| Crystal | System | Functional | Remark | IR band intensity per simulation cell (electric field along the surface normal) [km/mol] |
|---|---|---|---|---|
| Q³ α-cristobalite SiO2(101) surface (4.9 SiOH nm⁻²) | band of the bend of OH bonded to La and Si (mixed with the antisymmetric Si-O stretch of O bonded to La and two Si; the highest in wavenumber of 3 such; one mode per cell) at the reacting site after the step La-O-H* + HfCl4 → La-O-HfCl3* + HCl (earlier: LaCp3 binds at O-H and loses Cp as CpH, then H2O replaces the grafted group's Cp with OH, releasing CpH (twice)), cell area 1.6 nm² | rev-vdW-DF2 | not checked against measurements; the product may have lower forms | 100 |